DFT results

Task: estimate the r2SCAN result for BaSrYSbO$_{6}$ (F$\bar{4}$3m).
Answer: mean electron mass 0.41 m_e

Q: What does r2SCAN give for FeTeSe (Pmn21)?
A: The states at the Fermi level is 0.29 per eV per atom.

Q: What does r2SCAN give for Ba$_{2}$LaZn$_{6}$ (P6/mmm)?
A: The mean Bader charge (Ba) is 1.15 e, the mean Bader charge (La) is 1.37 e and the mean Bader charge (Zn) is -0.61 e.

Task: estimate the r2SCAN result for TiNbPt2 (Cmmm).
Answer: quadrupole coupling size (Nb) 16.5 MHz and highest NQR line (Nb) 2.63 MHz